Computed values

With r2SCAN+U, we obtain for triclinic CoTe6O13 in P-1 a mh* at 10° from [10−1] of 11 mₑ and a mh* at 12° from [110] of 38 mₑ.

Calculations on KLiYCl5 in C2/c with r2SCAN+rVV10 yield a valence-band hole effective mass at an angle of 6° to the reciprocal axis a* of 4.0 mₑ, a b-axis hole effective mass of 4.7 mₑ and a valence-band hole effective mass at an angle of 6° to c of 8.4 mₑ.

With r2SCAN+rVV10, we obtain for rhombohedral RbPmTe2 in R-3m a hole effective mass mh* in the (001) plane of 0.39 mₑ and an effective mass of holes in the c direction of 2.3 mₑ.

With r2SCAN, we obtain for monoclinic RbTa(AsO4)2 in C2/m a mh* at 19° from [10−1] of 2.9 mₑ, a b-axis hole effective mass of 5.7 mₑ and a mh* at 17° from [101] of 11 mₑ.

Calculations on C11H8N2OPbS in P-1 with r2SCAN+rVV10 yield a mh* (4° from b) of 2.9 mₑ, a mh* at 7° from [10−1] of 7.7 mₑ and a mh* at 12° from [101] of 18 mₑ.

Calculations on orthorhombic CsTl2CdF5 in Immm with r2SCAN yield an effective mass of holes in the c direction of 0.87 mₑ, a b-axis hole effective mass of 1.4 mₑ and a hole effective mass along the a axis of 3.9 mₑ.

Calculations on monoclinic C8H7ClO3 in P2_1 with r2SCAN+rVV10 yield a hole effective mass along the a axis of 3.1 mₑ.

With r2SCAN, we obtain for trigonal Rb3Bi2PaO9 in P-3m1 a hole effective mass mh* in the (001) plane of 2.7 mₑ and an effective mass of holes in the c direction of 6.7 mₑ.

Calculations on triclinic Sr16Mn8O29 in P1 with r2SCAN+U yield a mh* at 20° from [110] of 13 mₑ and a valence-band hole effective mass at an angle of 20° to c of 16 mₑ.

Calculations on rhombohedral CaMgP2Se6 in R3 with r2SCAN+rVV10 yield a hole effective mass mh* in the (001) plane of 1.1 mₑ and an effective mass of holes in the c direction of 38 mₑ.

With r2SCAN+rVV10, we obtain for C5H6N4 in P-1 a mh* at 20° from [101] of 3.9 mₑ, a mh* at 15° from [11−1] of 9.3 mₑ and a mh* at 22° from [1−1−1] of 27 mₑ.

With r2SCAN+U, we obtain for triclinic MgMn4O4F6 in P1 a valence-band hole effective mass at an angle of 19° to a of 10 mₑ, a hole effective mass at 19 degrees from the direction perpendicular to the ab plane of 17 mₑ and a hole effective mass at 21° from the normal to the ac plane of 27 mₑ.

Calculations on triclinic ScAsO4·H2O in P-1 with r2SCAN yield an effective mass of holes in the c direction of 4.4 mₑ, a mh* at 13° from [110] of 7.5 mₑ and a mh* at 8° from [1−10] of 19 mₑ.

Calculations on orthorhombic Li7N2Br in Cmmm with r2SCAN yield a hole effective mass along the a axis of 1.3 mₑ, a b-axis hole effective mass of 1.6 mₑ and an effective mass of holes in the c direction of 4.3 mₑ.

Calculations on BiTi4S8 in C2 with r2SCAN yield a valence-band hole effective mass at an angle of 6° to a of 1.0 mₑ, a hole effective mass at 6 degrees from the direction perpendicular to the ab plane of 2.4 mₑ and a b-axis hole effective mass of 4.3 mₑ.

Calculations on trigonal MgRuF6 in P-31c with r2SCAN yield a hole effective mass mh* in the (001) plane of 15 mₑ.